1. amorphous In-Ga-Zn oxide (In:Ga:Zn = 2:1:3), Zn atom (bonded to 4 O; 3.49 Å from the defect) at interstitial H (charge -1; as a hydroxyl; nearest metals Zn at 2.5 Å, Zn at 2.6 Å, In at 2.7 Å, In at 2.9 Å and Zn at 2.9 Å): HSE06 on r²SCAN geometries (remark: such values missed their lab check; a learned potential made the glass; it may ionize in a larger cell; metals trap two of the electrons, and in HSE06 such forms are almost never as stable as charge +1) ⁶⁷Zn quadrupolar coupling constant C_Q 23.0 MHz
2. aqueous GeF3-SiH3 + OH⁻ reaction (Ge–Si cleavage, SiGe cluster model), 3 additional explicit water molecules, 1 M etchant, associative mechanism: B3LYP-D4/C-PCM (remark: this method missed its lab check; ωB97M-V's barriers for Ge and SiGe are far above those from measured etch rates) Gibbs free energy increase at 25 °C between the two points that define the ωB97M-V barrier 176.1 kJ/mol
3. Al3Sc (Pm-3m), isolated 0.72 nm thick (110) slab, 5 atomic layers, Al-terminated on both sides, ordered H adlayer of 4.2 atoms/nm² on the top surface: PBEsol on rescaled r²SCAN geometries Fermi-level DOS normalized per conductor atom 0.465 states/(eV atom)
4. gas-phase reaction GeBr4 → GeBr3 + Br: r²SCAN-D4//PBE0-D3(BJ) bond-breaking enthalpy at 298 K 287.0 kJ/mol
5. amorphous InGaZnO_x (In/Ga/Zn molar ratio 1/3/6), Zn atom (bonded to 4 O at 1.97 to 2.06 Å), defect-free quenched configuration #1: HSE06 on r²SCAN geometries (remark: such values missed their lab check; a learned potential made the glass) ⁶⁷Zn quadrupolar coupling constant C_Q 22.7 MHz
6. gaseous YO(OH)⁺, doublet, cation of: hydroxooxoyttrium: ωB97X-D3(BJ) minimum center–ligand bond length r(Y–O) 1.922 Å, longest Y–O distance from the central atom to a ligand 2.020 Å, angle O-Y-O 109 deg
7. clean amorphous Al2O3 surface, reaction AlCl3(CO)* + 3 H* (on O) → Al vacancy holding 3 H + AlCl3(CO)(g) at a top Al atom (originally bonded to 3 O), in-plane supercell area: 1.11 nm2: RPBE//r²SCAN+rVV10 (remark: not checked against measurements; a state may be metastable; one patch of a glass that a learned potential made) etch product desorption energy 1.17 eV
8. NaCl-type MgO–BeO superlattice with (110) orientation, 5 and 1 cation planes in turn, stress-free, space group Pm, pseudocubic axes a ≤ b: r²SCAN+rVV10 (remark: not checked against measurements) lattice parameter a 4.143 Å, b-axis lattice constant 4.143 Å, c-axis lattice constant 4.214 Å, formula-unit volume 18.08 Å3, max. cell-angle deviation from 90° 1.0 deg
9. ZrO2(-111) (monoclinic, clean surface), O atom (in CHO2; bonded to C, and to Zr of the surface; one of 2 alike) of reacted HCOOH (split into CHO2 (on Zr) and H (on O)), θ = 0.75 nm⁻²: PBEsol ΔSCF on r²SCAN+rVV10 geometries (remark: not checked against measurements; other products may be lower) O 1s core-electron binding energy shift (ΔCEBE) relative to O bound to C in an isolated HCOOH molecule -1.48 eV
10. an isolated pair of neutral Ag and Te atoms, lowest electronic state found, spin-unrestricted: scalar-relativistic r²SCAN ⟨S**2⟩ at r = 2.4 Å 0.76
11. CH4 adsorbed on hydroxylated β-Ga2O3(010) with 5.8 terminal OH and 5.8 bridging OH per nm², molecularly adsorbed at 0.73 per nm²: HSE06-D3//r²SCAN+rVV10 (remark: not checked against measurements) adsorption energy, negative when adsorption is favourable -0.24 eV
12. Rh8Zn5B4 (Cmmm), r2SCAN structure, axes c < a < b: LAK + Boltzmann transport with a constant mean free path (remark: the same calculation in r2SCAN missed its lab check; so anisotropic that a polycrystal's value can lie far from the mean) apparent Hall density at T = 295 K based on the magnitude of the average R_H 3.72 ×10²² cm⁻³, Hall mobility per nanometre of carrier mean free path (T = 295 K) 0.908 cm²/Vs
13. substitutional defect Al_Te in an unsupported 2H-MoTe2 sheet one monolayer thick: r²SCAN+rVV10 (remark: such values missed their lab check) trap level E_t − E_v (+1/0) -0.20 eV, trap depth E_c − E_t (+1/0) 1.37 eV, absolute (+1/0) transition level (vacuum level = 0) -5.27 eV, trap level E_t − E_v (0/-1) 0.52 eV, trap depth E_c − E_t (0/-1) 0.65 eV, absolute (0/-1) transition level (vacuum level = 0) -4.56 eV
14. NH3-mediated hydrolytic cleavage of the Si–Si bond of the silicon model cluster Si(OH)3-SiH3 in water, 3 additional explicit water molecules, 1 M etchant, associative mechanism: ωB97M-V/SMD//B3LYP-D4 (remark: this method missed its lab check) free energy of activation ΔG_act (25 °C, max. rise from reactants or any prior minimum) 63.0 kJ/mol, log₁₀(k_TST/s⁻¹) per bond (25 °C, [etchant] = 1 M) 1.8, common logarithm of the per-bond second-order rate constant k_2 in L mol⁻¹ s⁻¹ (Eyring theory, 25 °C, infinite dilution) 1.8
15. polar orthorhombic (Pca21) HfO2 with Al on 6.25% of the cation sites and compensating vacancies on 1.56% of the O sites, (001) film at -1% biaxial strain, one quasi-random Hf30Al2O63 cell, single domain, axis 1 the long one and 3 along the polarization as counted from fluorite: r²SCAN+rVV10 (remark: not checked against measurements) elastic tensor component C11 385 GPa, elastic tensor component C22 413 GPa, elastic tensor component C33 427 GPa, elastic tensor component C23 146 GPa, elastic tensor component C13 114 GPa, elastic tensor component C12 165 GPa
16. amorphous TiO2 with 4.1×10¹⁴ OH/cm², tetrakis(dimethylamido)hafnium adsorbed on a full inhibitor layer of butanethiol (bound by BuSH + OH* → C4H9S* + H2O; 2.7 per nm²), less one molecule per cell,, 1.46 nm² periodic slab model: transition-state theory on optB88-vdW//r²SCAN+rVV10 (remark: not checked against measurements; one patch of a glass that a learned potential made; with estimated vibrations) activation energy of non-dissociative desorption at 250 °C (Arrhenius) 1.95 eV, 150 °C rate constant for desorption as the intact molecule, as log10(k/s⁻¹) -0.2, 250 °C rate constant for desorption as the intact molecule, as log10(k/s⁻¹) 4.2, 350 °C rate constant for desorption as the intact molecule, as log10(k/s⁻¹) 7.2
17. 4H-SiC, Ge on the Si site complexed with a C vacancy, 4H polytype, charge -1, spin 1/2, on the hexagonal site of C and the hexagonal site of Si, about C1 symmetry, nucleus: C with 4 Si at 1.87 to 1.89 Å, 4.81 Å from the atom with the most spin: r²SCAN on HSE06 geometries (remark: in a test radical the isotropic part was over 25% off the all-electron value) ¹³C Fermi contact term a 24.9 MHz, axial component b of the carbon-13 hyperfine tensor (A∥ = a + 2b) 3.36 MHz
18. monoclinic HfO2 (P21/c), Cu on Hf's site: hybrid DFT (HSE06) d_NN(Cu–O) at q = -1 1.92 Å, Cu dopant offset from the lattice site at q = -1 0.26 Å, d_NN(Cu–O) at q = -2 1.89 Å, Cu dopant offset from the lattice site at q = -2 0.67 Å, d_NN(Cu–O) at q = -3 1.93 Å, Cu dopant offset from the lattice site at q = -3 0.91 Å
19. the aqueous reaction H2O2 + Zr(OH)3(OSi(OH)3) → Zr(OH)3(OOH) + Si(OH)4, undissociated molecules at 1 mol/L in pure water, no explicit solvent: ωB97M-V/C-PCM//B3LYP-D4 (remark: checked against only a few measurements) ΔG at 25 °C 9.0 kJ/mol
20. InGaZnO4 in a low-density amorphous state at 5.53 g/cm³, In atom (with a share of the trapped electrons; neighbours O at 2.08, 2.12, 2.13 and 2.22 Å; nearest metal In at 2.88 Å; 3.37 Å from the defect) at interstitial H (charge -1; as a hydroxyl; nearest metals In at 2.5 Å, Ga at 2.5 Å, Ga at 2.6 Å, Zn at 2.6 Å and In at 3.1 Å): HSE06 on r²SCAN geometries (remark: such values missed their lab check, which had only other elements; a learned potential made the glass; metals trap two of the electrons, and in HSE06 such forms are almost never as stable as charge +1; includes a lasting rearrangement of the glass) QCC C_Q for In-115 -170 MHz, asymmetry parameter of the nuclear quadrupole interaction 0.51
21. gaseous SiH2(AsH3)⁺, doublet, rearranged, cation of: (arsine)dihydridosilicon: ωB97X-D3(BJ) zero-point vibrational energy 1.100 eV, smallest harmonic wavenumber 100 1/cm, maximum harmonic wavenumber ν̃_max 2385 1/cm
22. gaseous RuMe(CO), name: carbonyl(methyl)ruthenium: ωB97X-D3(BJ) minimum center–ligand bond length r(Ru–C) 1.787 Å, longest Ru–C distance from the central atom to a ligand 2.015 Å, angle C-Ru-C 94 deg
23. gaseous Mg(NEtMe)(OH), name: (ethylmethylamido)(hydroxo)magnesium: ωB97M-V//ωB97X-D3(BJ) (remark: not checked against measurements) VIE 7.46 eV, adiabatic ionization energy 7.22 eV, AEA 0.22 eV, VDE of the anion 0.82 eV
24. adlayer of acac on Ru/Si-terminated CsCl-type RuSi(110), 0.97 nm² cell, acac: acetylacetonate: rev-vdW-DF2 (remark: not checked against measurements) coverage-dependent average formation energy per adsorbate, θ = 1.0 nm⁻², relative to CH4, H2O and H2 in the gas phase 4.53 eV, coverage-dependent average formation energy per adsorbate, θ = 2.1 nm⁻², relative to CH4, H2O and H2 in the gas phase 4.40 eV, coverage-dependent average formation energy per adsorbate, θ = 3.1 nm⁻², relative to CH4, H2O and H2 in the gas phase 4.73 eV, coverage-dependent average formation energy per adsorbate, θ = 4.1 nm⁻², relative to CH4, H2O and H2 in the gas phase 4.95 eV, coverage-dependent average formation energy per adsorbate, θ = 5.1 nm⁻², relative to CH4, H2O and H2 in the gas phase 5.38 eV
25. amorphous In2O3, O atom (bonded to 4 In; 3.19 Å from the defect) at an O vacancy (charge 0; the missing O was bonded to 3 In; nearest metals In at 1.5 Å, In at 1.8 Å, In at 3.0 Å, In at 3.6 Å and In at 3.7 Å): DFT (r2SCAN) (remark: not checked against measurements; a learned potential made the glass; with the core hole its sign may differ) initial-state oxygen 1s core-electron binding energy minus its mean value in the film without defects -0.15 eV, ΔE_B(O 1s, initial state) with respect to the same site in the defect-free cell 0.03 eV
26. gas-phase reaction SiCl(CH3)3 + SiH(OSiH3)3 → SiH(CH3)3 + SiCl(OSiH3)3, second reactant: a molecular model of a hydride; surface modeled: silica: ωB97M-V//ωB97X-D3(BJ) (remark: not checked against measurements) 298 K activation enthalpy for the singlet channel measured from the separated-reactant asymptote 164.3 kJ/mol
27. a-SiBCN (8 at.% H, Si28B24N54C8H10 supercell), reaction Si-N + H2 → Si-H + H-N of one molecule with one Si-N bond, at one 1.9 Å bond picked for a low product, with the attacked Si bonded to 3 N and 1 C, and the leaving N to 1 B and 2 Si at angles of 103° and 154° to the bond: PBE0-D3(BJ) on r²SCAN+rVV10 geometries (remark: barely checked against measurements; the glass is a bond-switching model; other bonds change too; this glass's gap and easiest reactions may be those of defects; probably about 0.2 eV too low, to judge by coupled cluster on molecules) reaction barrier measured from the free molecule and the empty glass 1.46 eV, transition-state energy above the molecule's lowest state beside the bond 0.14 eV
28. a single Au adatom on TiN(111), with a full layer of NH in the places of the next N: rev-vdW-DF2 (remark: the same calculation in r2SCAN+rVV10 missed its lab check on barriers; an idealized termination) ΔE_hop, easy direction 0.022 eV
29. amorphous InGaZnO_x (In/Ga/Zn molar ratio 2/1/1), O atom (bonded to 3 In and 1 Ga at 1.85 to 2.58 Å), defect-free quenched configuration #7: HSE06 on r²SCAN geometries (remark: such values missed their lab check; a learned potential made the glass; the sign means little, as η is near 1) oxygen-17 quadrupolar coupling C_Q -2.23 MHz
30. amorphous InGaZnO_x (In/Ga/Zn molar ratio 5/1/3), O atom (bonded to 2 In, 1 Ga and 1 Zn; 3.13 Å from the defect) at interstitial H (charge +1; as a hydroxyl; nearest metals In at 2.6 Å, Zn at 2.6 Å, In at 2.6 Å, In at 2.6 Å and In at 2.7 Å): DFT (r2SCAN) (remark: such values missed their lab check; a learned potential made the glass) oxygen-17 quadrupolar coupling C_Q -2.53 MHz, asymmetry parameter of the nuclear quadrupole interaction 0.81
31. wurtzite ZnO containing 50 at.% magnesium relative to total cations, (0001) film, -1% biaxial strain, one Zn24Mg24O48 SQS, lowest-barrier unconstrained switching path found, 48 f.u.: DFT (r2SCAN) (remark: not checked against measurements) transition-state energy for polarization switching, relative to the initial polar state 57.4 meV per formula unit
32. Pd5SnP (P4/mmm), geometry optimized at the r²SCAN level: PBEsol + Boltzmann transport with a constant mean free path (remark: not checked against measurements) relative resistivity change in a transverse magnetic field (orbital effect, averaged over three axes, B times mean free path of 100 T nm) 0.92 %, relative resistivity change in a transverse magnetic field (orbital effect, averaged over three axes, B times mean free path of 1000 T nm) 34 %, longitudinal Lorentz-force magnetoresistance Δρ/ρ_0 (three-axis mean, B × mean free path = 100 T nm) 0.56 %, longitudinal Lorentz-force magnetoresistance Δρ/ρ_0 (three-axis mean, B × mean free path = 1000 T nm) 16 %